With harmonic transition-state theory on r²SCAN+rVV10//rev-vdW-DF2, we obtain for dissociation of adsorbed SiFI into SiF* and I* on Si-terminated Mo3Si(110) (remark: the same calculation in rev-vdW-DF2 missed its lab check on barriers) a decadic logarithm of the forward rate coefficient in s⁻¹ at 200 °C of 10.4, a decadic logarithm of the forward rate coefficient in s⁻¹ at 300 °C of 10.9, a decadic logarithm of the forward rate coefficient in s⁻¹ at 400 °C of 11.2 and a log10 of the reverse rate constant in s⁻¹ at 300 °C, per site at unit coverages of 9.8. With harmonic transition-state theory on optB88-vdW//rev-vdW-DF2, we obtain for CH3NC(CH2)NCH2* → CH3NCCH2* + CH2N* on Si-terminated RhSi(011) (MnP-type, b < a < c) (remark: the same calculation in rev-vdW-DF2 missed its lab check on barriers) a decadic logarithm of the forward rate coefficient in s⁻¹ at 200 °C of 6.6, a decadic logarithm of the forward rate coefficient in s⁻¹ at 300 °C of 8.0, a decadic logarithm of the forward rate coefficient in s⁻¹ at 400 °C of 8.9 and a log10 of the reverse rate constant in s⁻¹ at 300 °C, per site at unit coverages of 5.5. With harmonic transition-state theory on optB88-vdW//rev-vdW-DF2, we obtain for the reaction H2O2* → 2 OH* on Ir(111) (remark: the same calculation in rev-vdW-DF2 missed its lab check on barriers) a decadic logarithm of the forward rate coefficient in s⁻¹ at 200 °C of 12.2, a decadic logarithm of the forward rate coefficient in s⁻¹ at 300 °C of 12.3, a decadic logarithm of the forward rate coefficient in s⁻¹ at 400 °C of 12.4, a log10 of the reverse rate constant in s⁻¹ at 300 °C, per site at unit coverages of -7.2 and a log10 of the reactive uptake coefficient per gas-surface collision at T = 300 °C of 0.0. With harmonic transition-state theory on RPBE//rev-vdW-DF2, we obtain for the MoBr* + H* → Mo* + HBr* step on the Si-terminated (110) facet of Mo5Si3 (remark: the saddle is mainly another motion than the bond's breaking) a lg(kf/s⁻¹) at 200 °C, site-normalised, unit coverages of -9.3, a lg(kf/s⁻¹) at 300 °C, site-normalised, unit coverages of -5.0, a lg(kf/s⁻¹) at 400 °C, site-normalised, unit coverages of -2.0 and a log10 of the reverse rate constant in s⁻¹ at 300 °C, per site at unit coverages of 13.1. With harmonic transition-state theory on optB88-vdW//rev-vdW-DF2, we obtain for the surface dissociation step CH3CCHCCH3* + * → CH3CCHCCH2* + H* on Al/Sc-terminated Al3Sc(111) (remark: the same calculation in rev-vdW-DF2 missed its lab check on barriers) a decadic logarithm of the forward rate coefficient in s⁻¹ at 200 °C of 4.0, a decadic logarithm of the forward rate coefficient in s⁻¹ at 300 °C of 5.6, a decadic logarithm of the forward rate coefficient in s⁻¹ at 400 °C of 6.6 and a log10 of the reverse rate constant in s⁻¹ at 300 °C, per site at unit coverages of 8.2. Calculations on the reaction H2O* → OH* + H* on Mo(110) precovered with 10.7 O per nm² (1.12 nm² cell) with harmonic transition-state theory on r²SCAN+rVV10//rev-vdW-DF2 (remark: the same calculation in rev-vdW-DF2 missed its lab check on clean surfaces' barriers; the layer rearranges into a lower form than its reference; the layer has a lower arrangement that the search missed; counts from the reactant's rearranged layer) yield a decadic logarithm of the forward rate coefficient in s⁻¹ at 200 °C of 5.6, a decadic logarithm of the forward rate coefficient in s⁻¹ at 300 °C of 6.8, a decadic logarithm of the forward rate coefficient in s⁻¹ at 400 °C of 7.7 and a log10 of the reverse rate constant in s⁻¹ at 300 °C, per site at unit coverages of -2.8. Calculations on SiH3CH2CHCH2* → CH2CHCH2* + SiH3* on Co/Si-terminated CoSi(100) with harmonic transition-state theory on optB88-vdW//rev-vdW-DF2 (remark: the same calculation in rev-vdW-DF2 missed its lab check on barriers; it probably has a faster way to split) yield a decadic logarithm of the forward rate coefficient in s⁻¹ at 200 °C of 2.1, a decadic logarithm of the forward rate coefficient in s⁻¹ at 300 °C of 4.1, a decadic logarithm of the forward rate coefficient in s⁻¹ at 400 °C of 5.5, a log10 of the reverse rate constant in s⁻¹ at 300 °C, per site at unit coverages of 3.3 and a log10 of the reactive uptake coefficient per gas-surface collision at T = 300 °C of 0.0. Calculations on Mo(NH3)F2* → MoF2* + NH3* on the Mo/N-terminated β-Mo2N(001) surface with harmonic transition-state theory on optB88-vdW//rev-vdW-DF2 (remark: the same calculation in rev-vdW-DF2 missed its lab check on barriers) yield a decadic logarithm of the forward rate coefficient in s⁻¹ at 200 °C of 5.3, a decadic logarithm of the forward rate coefficient in s⁻¹ at 300 °C of 6.6 and a decadic logarithm of the forward rate coefficient in s⁻¹ at 400 °C of 7.5. With harmonic transition-state theory on optB88-vdW//rev-vdW-DF2, we obtain for the reaction Ni(tmeda)* → Ni(CH3N(CH3)CH2CHN(CH3)CH3)* + H* on Si-terminated NiSi2(111) (tmeda: tetramethylethylenediamine) (remark: the same calculation in rev-vdW-DF2 missed its lab check on barriers) a decadic logarithm of the forward rate coefficient in s⁻¹ at 200 °C of 1.5, a decadic logarithm of the forward rate coefficient in s⁻¹ at 300 °C of 3.8, a decadic logarithm of the forward rate coefficient in s⁻¹ at 400 °C of 5.4 and a log10 of the reverse rate constant in s⁻¹ at 300 °C, per site at unit coverages of 4.1. With harmonic transition-state theory on rev-vdW-DF2, we obtain for the reaction Ni(tmeda)Cl* + AlH3Cl* → NiH(tmeda)Cl* + AlH2Cl* on Al/Ni-terminated NiAl(110) (tmeda: tetramethylethylenediamine) (remark: this method missed its lab check on barriers; the path may rise further; only an estimate, as no saddle converged; further bonds break past the saddle) a lg(kf/s⁻¹) at 200 °C, site-normalised, unit coverages of -11.4, a lg(kf/s⁻¹) at 300 °C, site-normalised, unit coverages of -7.0, a lg(kf/s⁻¹) at 400 °C, site-normalised, unit coverages of -4.0 and a log10 of the reverse rate constant in s⁻¹ at 300 °C, per site at unit coverages of -9.2. Calculations on the surface dissociation step IrF5* + * → IrF4* + F* on Al/Ir-terminated IrAl(110) with harmonic transition-state theory on RPBE//rev-vdW-DF2 yield a decadic logarithm of the forward rate coefficient in s⁻¹ at 200 °C of 9.7, a decadic logarithm of the forward rate coefficient in s⁻¹ at 300 °C of 10.3, a decadic logarithm of the forward rate coefficient in s⁻¹ at 400 °C of 10.7 and a log10 of the reverse rate constant in s⁻¹ at 300 °C, per site at unit coverages of 0.0. With harmonic transition-state theory on r²SCAN+rVV10//rev-vdW-DF2, we obtain for *SiH3F → *SiH2F + *H on t-WSi2(112) (tetragonal phase, Si-terminated) (remark: the same calculation in rev-vdW-DF2 missed its lab check on barriers) a decadic logarithm of the forward rate coefficient in s⁻¹ at 200 °C of 9.4, a decadic logarithm of the forward rate coefficient in s⁻¹ at 300 °C of 9.7, a decadic logarithm of the forward rate coefficient in s⁻¹ at 400 °C of 9.9, a log10 of the reverse rate constant in s⁻¹ at 300 °C, per site at unit coverages of -0.7 and a log10 of the reactive uptake coefficient per gas-surface collision at T = 300 °C of -2.7. With harmonic transition-state theory on r²SCAN+rVV10//rev-vdW-DF2, we obtain for the reaction TaCl* + H* → Ta* + HCl* on N-terminated ε-TaN(10-11) (remark: the same calculation in rev-vdW-DF2 missed its lab check on barriers; freeing the products takes more than this barrier; only an estimate, as no saddle converged; a reactant or product has no intact minimum) a lg(kf/s⁻¹) at 200 °C, site-normalised, unit coverages of -27.1, a lg(kf/s⁻¹) at 300 °C, site-normalised, unit coverages of -19.8 and a lg(kf/s⁻¹) at 400 °C, site-normalised, unit coverages of -14.7. With harmonic transition-state theory on RPBE//rev-vdW-DF2, we obtain for dissociation of adsorbed SiCl3N(CH3)2 into SiCl2N(CH3)2* and Cl* on Si-terminated CoSi2(111) (remark: the reactant is unbound in this method, so this means little) a decadic logarithm of the forward rate coefficient in s⁻¹ at 200 °C of -2.5, a decadic logarithm of the forward rate coefficient in s⁻¹ at 300 °C of -0.1 and a decadic logarithm of the forward rate coefficient in s⁻¹ at 400 °C of 1.6. With harmonic transition-state theory on r²SCAN+rVV10//rev-vdW-DF2, we obtain for the reaction cyclo[CCHCHCHCHCH]* → CHCHCHCHCHC* on Si-terminated tetragonal MoSi2(112) (remark: the same calculation in rev-vdW-DF2 missed its lab check on barriers; the surface itself rearranges; a much lower path may exist) a decadic logarithm of the forward rate coefficient in s⁻¹ at 200 °C of -12.2, a decadic logarithm of the forward rate coefficient in s⁻¹ at 300 °C of -7.9, a decadic logarithm of the forward rate coefficient in s⁻¹ at 400 °C of -4.9 and a log10(k_−1/s⁻¹), reverse step, T = 300 °C of -1.4. With harmonic transition-state theory on rev-vdW-DF2, we obtain for the reaction CH2CHCHCH2* → CH2CHCHCH* + H* on Si-terminated C54-TiSi2(111) (remark: this method missed its lab check on barriers) a decadic logarithm of the forward rate coefficient in s⁻¹ at 200 °C of 3.6, a decadic logarithm of the forward rate coefficient in s⁻¹ at 300 °C of 5.2, a decadic logarithm of the forward rate coefficient in s⁻¹ at 400 °C of 6.3 and a log10 of the reactive uptake coefficient per gas-surface collision at T = 300 °C of -2.5.